Simulation summary

We ran r2SCAN+SOC on the Cr_Si defect in Ta2Si (space group I4/mcm) (1 in every 8 substituted) and found that its density of states within about 0.4 eV of the Fermi level is 0.571 states/eV per atom.